crystal & symmetry & case & theory & result \\
\hline
LiNbO3-type LiTaO$_3$ & - & +1% uniaxial strain along [11-20] & PET-MAD-S 1.6 (machine-learned potential) & energy relative to the unstrained cell 0.648 meV/atom; uniaxial stress, positive in tension 2.013 GPa \\
Cd5 S2 Se2 Te1 & I$\bar{4}$m2 & -4.5% uniaxial strain along [001], other dimensions held & PET-OMat-S (machine-learned potential) & lowest optical phonon at the zone centre (negative if imaginary) 27.94 cm⁻¹ \\